First-principles data

An O atom (bonded to 4 In at 2.10 to 2.18 Å) in amorphous In-Ga-Zn oxide (In:Ga:Zn = 2:2:1) (defect-free, quenched sample 5) was studied in DFT-r2SCAN (remark: such values missed their lab check; a learned potential made the glass), where its ¹⁷O quadrupole coupling C_Q (eQV_zz/h) equals 3.46 MHz and its quadrupole asymmetry parameter η equals 0.70.

the gas-phase dissociative ionization e⁻ + Co(C2Me2)(CO)(NO) → Co(C2Me2)(NO)⁺ + CO + 2 e⁻ (C2Me2: 2-butyne) was studied in ωB97M-V//ωB97X-D3(BJ) (remark: not checked against measurements; far from the other functionals; spin-contaminated; a ground state's spin is unsure), where its E_th (thermochemical, 0 K) equals 7.82 eV.

Within harmonic transition-state theory on RPBE//rev-vdW-DF2, the elementary step *Al(acac)(CH3)2 → *Al(CH3)2 + *acac on RhAl(110) (Al/Rh-terminated) (acac: acetylacetonate) (remark: only an estimate, as no saddle converged; the reactant is unbound in this method, so this means little) is found to have a log10(k_f/s⁻¹) at 200 °C of 7.3, a log10(k_f/s⁻¹) at 300 °C of 8.8 and a log10(k_f/s⁻¹) at 400 °C of 9.8.

Within optB88-vdW//rev-vdW-DF2, the splitting of adsorbed SiBrI into adsorbed SiBr and one iodine adatom on the silicon-terminated (10-11) plane of hexagonal MoSi2 (remark: not checked against measurements; the surface itself rearranges) is found to have a Δ_rE for separately adsorbed species of -0.48 eV.

wurtzite GaN with 2.08% Li and 4.17% Hf on the cation sublattice (zero pressure, one Ga45Hf2LiN48 SQS) was studied in r²SCAN+rVV10 (remark: not checked against measurements), where its open-circuit LA velocity along c, v_L^D equals 7.70 km s⁻¹.

Within HSE06 on r²SCAN+rVV10 geometries, tetragonal (P42/nmc) Hf0.5Zr0.5O2 with In on 6.25% of the cation sites and Ta on 6.25% of the cation sites (stress-free, one quasi-random Hf14Zr14In2Ta2O64 cell) (remark: not checked against measurements) is found to have a calculated energy band gap (counting any defect levels) of 5.45 eV.

Within HSE06 on r²SCAN+rVV10 geometries, zinc blende AlN with La on 16.7% of the cation sites (stress-free, one quasi-random Al40La8N48 cell) (remark: not checked against measurements) is found to have a valence band offset relative to the wurtzite phase (anion-aligned) of 0.07 eV and a CBM relative to wurtzite CBM (aligned at the anions) of -0.12 eV.

Within DFT-r2SCAN, Si substituting for Mo at the coincidence interface of tetragonal MoSi2(110) with Si-terminated 3C-SiC(111) (antisite defect on an Mo site 1.3 Å off the interface plane, 1 antisite per 0.71 nm², 4:9 surface-cell ratio, 0.1° in-plane rotation, SiC under -2% and -2.3% strain) (remark: not checked against measurements; an idealized interface, with no sites tried inside the SiC) is found to have an E_seg relative to a substitutional site in bulk MoSi2 (negative if bound) of -3.11 eV.

Si-terminated C54-TiSi2(111) with one Ti atom 1.0 Å below the surface replaced by B (lattice parameters a < b < c, B moves off the lattice site on relaxation) was studied in BEEF-vdW on rescaled rev-vdW-DF2 geometries (remark: the same calculation in rev-vdW-DF2 missed its lab check on pure metals; the clean surface is partly reconstructed; a host atom moved far off its site), where its formation energy of substitutional B at the Ti site relative to BH3(g) − 3/2 H2(g) and Ti(s) equals 2.09 eV.

the reaction Ir(acac)(CO)2* + H* → Ir(CO)2* + Hacac* on Al/Ir-terminated IrAl(110) (Hacac: acetylacetone (enol), acac: acetylacetonate) was studied in r²SCAN+rVV10//rev-vdW-DF2 (remark: this method puts whole depositions too far uphill), where its Δ_rE for separately adsorbed species equals 0.12 eV.

Within RPBE//rev-vdW-DF2, SiH2I adsorbed on Si-terminated ZrSi2(021) (axes c < a < b) (remark: the same calculation in rev-vdW-DF2 missed its lab check) is found to have a formation energy w.r.t. SiH4(g) + HI(g) + H2(g) of -1.21 eV.

Within HSE06 (partly with r²SCAN force constants) + T-matrix and Boltzmann transport, platinum substituting for aluminum (Pt_Al) in wurtzite AlN (1×10^20 uncharged defects per cm³, each with 3 unpaired electrons, mean over directions) (remark: the same calculation in r2SCAN missed its lab check; leaves out scattering by the defect's spin or reorientation) is found to have a LTC at 300 K with a 20 nm boundary MFP of 29.6 W/(m K), a LTC at 300 K with a 100 nm boundary MFP of 62.8 W/(m K) and a LTC at 300 K with a 1000 nm boundary MFP of 95.0 W/(m K).